Calculated properties

- RhAl in Pm-3m, dissolved Si, rich limits set by the pure elements or spontaneous vacancies, ignoring other compounds: RPBE on r²SCAN geometries (remark: the same calculation in r2SCAN missed its lab check; this route is in doubt) equilibrium activation energy for diffusion by the Rh vacancy mechanism, relative to its most stable site (Rh-rich limit) 8.15 eV, Q (V_Rh mechanism, equilibrium, Al-rich, from the most stable site) 3.39 eV